{"formula": "the aqueous cleavage of the Si-N bond of Si(NH2)(OH)2-N(SiH3)2 (a cluster model of silicon nitride) by HO2⁻ (keeping its O-O bond)", "case": "3 further explicit waters, etchant at 1 mol/L, associative path", "xc": "ωB97M-V/SMD//B3LYP-D4", "remark": "this method missed its lab check", "ΔG_RC relative to isolated reactants (T = 25 °C) [kJ/mol]": -11.7, "G_rel of the 1st TS (forming Si–O bond, 25 °C, zero at separated reactants) [kJ/mol]": 42.2, "ΔG(INT1, adduct) at 25 °C relative to separated reactants [kJ/mol]": 19.6, "Gibbs energy ΔG of transition state 2 (transfer of hydrogen) relative to the infinitely separated reactants at 25 °C [kJ/mol]": 33.5, "ΔG of the second intermediate vs. separated reactants (adduct, 25 °C) [kJ/mol]": 11.5, "ΔG(TS3, Si–O formation) vs. separated reactants at 25 °C [kJ/mol]": 38.5}
{"formula": "amorphous In-Ga-Zn-O (In:Ga:Zn = 1:4:1)", "case": "O atom (neighbours Ga at 1.79 Å (which has 4 O), Ga at 1.88 Å (5 O), Ga at 2.21 Å (5 O); 3.57 Å from the defect) at an O vacancy (charge +2; the missing O was bonded to 1 In, 2 Ga and 1 Zn; nearest metals In at 2.4 Å, Ga at 2.5 Å, Zn at 2.7 Å, Ga at 2.8 Å and Zn at 3.2 Å), broadened by 1 eV, energy scale aligned to the experimental peak of ZnO", "xc": "LAK with a full core hole on r2SCAN geometries", "remark": "not checked against measurements; a learned potential made the glass; includes a lasting rearrangement of the glass", "cross section at the 1st of 3 maxima in the O K-edge NEXAFS spectrum [Mb]": 1.14, "O K-edge XANES peak height (absolute cross section, 2nd of 3 peaks) [Mb]": 0.70, "O K-edge absorption cross section at the 3rd of 3 peaks [Mb]": 0.45}
{"formula": "monoclinic ZrO2", "sg": "P2_1/c, no. 14", "case": "C_O-C_O complex, charge -1, spin 1/2, on the O site with 4 Zr at a mean 2.21 Å and the O site with 3 Zr at a mean 2.09 Å, about C1 symmetry, nucleus: O with 3 Zr at 2.06 to 2.13 Å, 4.9 Å from the atom with the most spin", "xc": "HSE", "remark": "this charge is never the stable one", "p-orbital spin population in the atom's PAW sphere [electrons]": 0.003}
{"formula": "AlN", "case": "Fe_Al center, charge +1, spin 2, about C3v symmetry, nucleus: Al with 4 N at 1.89 to 1.90 Å, 4.36 Å from the atom with the most spin, mean of 3 alike", "xc": "DD-PBE0 on HSE06 geometries", "²⁷Al quadrupolar coupling constant [MHz]": 2.00, "integrated spin magnetization in the atom's Voronoi volume [electrons]": 0.000}
{"formula": "MgZnO2", "sg": "Pmc21", "case": "Mn on Mg's site, an ordered alloy, with the pure elements as reservoirs", "xc": "rev-vdW-DF2 with HSE06 band edges", "remark": "not checked against measurements", "defect formation energy at mid-gap [eV]": 2.32, "most stable charge state with the Fermi level at midgap [e]": 1}
{"formula": "amorphous Ga-Zn-O with Ga:Zn = 5:1", "case": "O atom (of those within 4 Å) whose 1s level changes most at an O vacancy (charge 0)", "xc": "r2SCAN with half a core hole", "remark": "such values missed their lab check; a learned potential made the glass; some sites include a lasting rearrangement of the glass", "3-site mean of the normalised first moment M_1/M_0 of the O K-edge XAS for absorbers bonded to 2 Ga (528–548 eV integration window, 1 eV broadening, calibrated against the measured ZnO peak) [eV]": 538.78, "normalized first moment of the O K-edge XAS (528 to 548 eV, 1 eV broadening, aligned to the measured ZnO peak), averaged across the 14 sites with bonds to 2 Ga and 1 Zn [eV]": 539.10, "7-site mean of the normalised first moment M_1/M_0 of the O K-edge XAS for absorbers bonded to 3 Ga (528–548 eV integration window, 1 eV broadening, calibrated against the measured ZnO peak) [eV]": 539.17, "normalized first moment of the O K-edge XAS (528 to 548 eV, 1 eV broadening, aligned to the measured ZnO peak), averaged across the 3 sites with bonds to 3 Ga and 1 Zn [eV]": 539.24, "E_onset(defect) − E_onset(defect-free) for the O K edge of the same atom, averaged over 32 sites [eV]": -0.47, "shift in the O K-edge onset energy relative to the same atom in the defect-free structure, lowest value among 32 sites [eV]": -1.32}
{"formula": "Hf0.5Zr0.5O2 in the tetragonal P42/nmc structure with Lu replacing 6.25% of the cations, charge-balanced by vacancies on 1.56% of the O sites", "case": "on a (111) polar-phase template at -2% epitaxial strain, in its own energetically favored orientation, one Hf15Zr15Lu2O63 quasirandom configuration", "xc": "HSE06 on r2SCAN+rVV10 geometries", "remark": "the same calculation in r2SCAN+rVV10 missed its lab check; the tetragonal cell is distorted, and is tetragonal only on average", "energy relative to the polar orthorhombic Pca2_1 film [meV per formula unit]": -0.9}
{"formula": "gaseous BrF4", "case": "name: bromine tetrafluoride", "xc": "G0W0@ωB97X-D3(BJ)//ωB97X-D3(BJ)", "remark": "not checked against measurements", "vertical ionization energy from occupied level 13 (counted from the HOMO, degenerate levels as one) [eV]": 28.3, "vertical ionization energy from occupied level 14 (counted from the HOMO, degenerate levels as one) [eV]": 37.0, "vertical ionization energy from occupied level 15 (counted from the HOMO, degenerate levels as one) [eV]": 37.7, "vertical ionization energy from occupied level 16 (counted from the HOMO, degenerate levels as one) [eV]": 38.8}
{"formula": "amorphous SiOCN containing 11 atomic percent hydrogen (modeled as Si40O40N18C10H14)", "case": "reaction Si-C + H2S → Si-SH + H-C of one molecule with one Si-C bond, one Si–C site (2.03 Å) chosen for a low transition state, Si attacked and bonded to 1 O, 1 N and 2 C, C leaving and bonded to 4 Si at 99°, 115° and 116° to the bond", "xc": "rev-vdW-DF2 on r2SCAN+rVV10 geometries", "remark": "the same calculation in r2SCAN+rVV10 missed its lab check on reaction energies; the glass is a bond-switching model", "reaction energy relative to the gas-phase molecule and the pristine glass (negative = exothermic) [eV]": 0.42}
{"formula": "Rh", "sg": "Fm-3m, no. 225", "case": "sheared along [110] on (001), cell otherwise free to relax", "xc": "GGA-PBEsol", "remark": "the same calculation in r2SCAN missed its lab check; in r2SCAN an instability sets in before the peak", "ideal shear strength (first maximum of the true stress) [GPa]": 25.6}
{"formula": "amorphous In-Zn oxide (In:Zn = 1:1)", "case": "O atom (bonded to 1 In and 3 Zn; 3.75 Å from the defect) at an O vacancy holding one H (charge +1; as H on metal; the missing O was bonded to 1 In and 3 Zn; nearest metals Zn at 2.0 Å, In at 2.2 Å, Zn at 2.3 Å, In at 3.0 Å and Zn at 3.1 Å)", "xc": "r²SCAN", "remark": "such values missed their lab check; a learned potential made the glass; includes a lasting rearrangement of the glass", "C_Q(¹⁷O) [MHz]": 2.07, "quadrupolar asymmetry parameter η_Q": 0.42}
{"formula": "the reaction TaCp2(NH)* + H* → TaCp(NH)* + CpH* on N-terminated ε-TaN(10-11)", "xc": "r2SCAN+rVV10//rev-vdW-DF2", "remark": "the same calculation in rev-vdW-DF2 missed its lab check; the barrier may be far too high, as the path may not begin at the reactant's lowest pose; the path's real top is probably higher; only an estimate, as no saddle converged", "E_a relative to separately adsorbed reactants [eV]": 2.42}